Simulation summary

r²SCAN predicts that SrLaPt4 (F-43m) has a formation energy per atom of -1.06 eV/atom. r²SCAN predicts that SrAg3Ga2 (C2/m) has a hyperbolic window width of 0.00 eV and an average interband contribution to Im(ε) in the 800–2500 nm range of 45.